crystal, case, theory, remark, closest W-Al separation at the solute atom [Å], closest W-Ti separation at the solute atom [Å], Hirshfeld magnetic moment of the W solute [μ_B], V_Voronoi of the W solute [Å^3]
W incorporated on an interfacial Sc lattice site in a commensurate Al₃Sc(111)/Ti(0001) heterostructure, "most stable site, one solute atom per 0.87 nm², matched at 1:4 surface cells, rotated by 0°, Ti strained by -1.6% and -1.6%", DFT-r2SCAN, "an idealized interface, with no sites tried inside the Ti", 2.72, 3.01, 0.00, 16.3